Computed values

ZrHf₃C₃N (Pm-3m, no. 221) by r2SCAN meta-GGA → mean surface energy of the equilibrium shape 1.73 J/m², share of the equilibrium shape on its main form of face 100 %, flatness of the equilibrium shape 1, elongation of the equilibrium shape 1, sphericity of the equilibrium shape 0.81, formation energy of a 5 nm particle -1.121 eV per atom